First-principles data

Calculations on a single Si adatom on Mo(211) with r2SCAN+rVV10 (remark: the slab's magnetism may be an artefact) yield a distance to the closest Mo atom at the transition state for the easiest surface hop of 2.49 angstrom, an adatom height at the transition state of the easiest hop, relative to the clean surface's outermost atom of 1.21 angstrom, a QTAIM (Bader) charge at the saddle point of the lowest-barrier hop of -0.43 e and an adatom local spin magnetic moment, magnitude, by Hirshfeld analysis at the saddle of the minimum-barrier hop of 0.01 μ_B.